DFT results

formula, space group, method, calculated Eg^dir [eV]
Mo2SSe2Te, "C2/m, No. 12", HSEsol, 1.707